{"compound": "amorphous SiO2 with 4.1 OH per nm²", "system": "bis(ethylbenzene)molybdenum adsorbed on a full inhibitor layer of (dimethylamino)trimethylsilane (bound by SiMe3(NMe2) + H* → SiC3H9* + C2H7N; 2.8 per nm²), less one molecule per cell,, 1.45 nm² cell", "method": "HSE06-D3(BJ)//r²SCAN+rVV10", "remark": "not checked against measurements; one patch of a glass that a learned potential made; the slab has a lower form", "molecular adsorption energy (negative if bound) [eV]": -0.94}
{"compound": "bare Mo(110)", "system": "(1-ethyl-1,4-cyclohexadiene)(ethylbenzene)ruthenium adsorbed, 1.12 nm² cell", "method": "optB88-vdW//r²SCAN+rVV10", "remark": "not checked against measurements; crowded by its periodic images; the adsorbed molecule has a nearly broken bond", "molecular adsorption energy (negative if bound) [eV]": -4.03}
{"compound": "non-crystalline Si3N4 with 4.3 surface NH2 and 4.3 surface NH per square nanometer", "system": "(ethylcyclopentadienyl)(pyrrolyl)ruthenium adsorbed on a full inhibitor layer of acetylacetone (enol) (bound by Hacac + NH2* → C5H7O2* + NH3; 3.4 per nm²), less one molecule per cell,, 1.16 nm² cell", "method": "HSE06-D3(BJ)//r²SCAN+rVV10", "remark": "not checked against measurements; one patch of a glass that a learned potential made; the slab has a lower form", "molecular adsorption energy (negative if bound) [eV]": -0.81}
{"compound": "clean Ru(0001) surface", "system": "tricarbonyl(trimethylenemethane)ruthenium adsorbed on a full inhibitor layer of butylphosphonic acid (bound by BuPO3H2 → PC4H10O3* + ½ H2; 5.7 per nm²), less one molecule per cell,, 1.57 nm² cell", "method": "optB88-vdW//r²SCAN+rVV10", "remark": "not checked against measurements; the reference layer relaxed to a lower form", "molecular adsorption energy (negative if bound) [eV]": -0.61}
{"compound": "bare TiN(100)", "system": "MoO2Cl2 adsorbed on a full inhibitor layer of CF3COOH (bound by CF3COOH → C2O2F3* + ½ H2; 5.6 per nm²), less one molecule per cell,, 1.78 nm² cell", "method": "optB88-vdW//r²SCAN+rVV10", "remark": "not checked against measurements", "molecular adsorption energy (negative if bound) [eV]": -1.72}
{"compound": "clean W(110) surface", "system": "dicarbonyl(methylcyclopentadienyl)(nitrosyl)molybdenum adsorbed on a full inhibitor layer of (dimethylamino)trimethylsilane (bound by SiMe3(NMe2) → SiC5H14N* + ½ H2; 2.0 per nm²), 1.48 nm² cell", "method": "r²SCAN+rVV10", "remark": "not checked against measurements", "molecular adsorption energy (negative if bound) [eV]": -0.58}
{"compound": "clean Cu(111) surface", "system": "tricarbonyl(2,3-dimethylbutadiene)ruthenium adsorbed on a full inhibitor layer of acetic acid (bound by AcOH → C2H3O2* + ½ H2; 6.7 per nm²), 1.48 nm² cell", "method": "rev-vdW-DF2//r²SCAN+rVV10", "remark": "not checked against measurements", "molecular adsorption energy (negative if bound) [eV]": -0.37}
{"compound": "Cu native-oxide surrogate, Cu2O(100) with 5.6 bridging OH per square nanometer", "system": "H2 adsorbed on a full inhibitor layer of bis(dimethylamino)dimethylsilane (bound by SiMe2(NMe2)2 + H* → SiC4H12N* + C2H7N; 1.4 per nm²), 1.43 nm² cell", "method": "rev-vdW-DF2//r²SCAN+rVV10", "remark": "r2SCAN+rVV10 missed its lab check on layers' densities and losses", "molecular adsorption energy (negative if bound) [eV]": -0.03}
{"compound": "a-Al2O3 with a surface OH coverage of 7.2 per nm²", "system": "tetrakis(dimethylamido)molybdenum adsorbed on a full inhibitor layer of acetylacetone (enol) (bound by Hacac + OH* → C5H7O2* + H2O; 3.6 per nm²), less one molecule per cell,, 1.11 nm² cell", "method": "HSE06-D3(BJ)//r²SCAN+rVV10", "remark": "not checked against measurements; one patch of a glass that a learned potential made; the slab has a lower form", "molecular adsorption energy (negative if bound) [eV]": -0.79}
{"compound": "amorphous HfO2 with 6.7 OH per nm²", "system": "HCOOH adsorbed, 1.19 nm² cell", "method": "optB88-vdW//r²SCAN+rVV10", "remark": "not checked against measurements; one patch of a glass that a learned potential made", "molecular adsorption energy (negative if bound) [eV]": -1.17}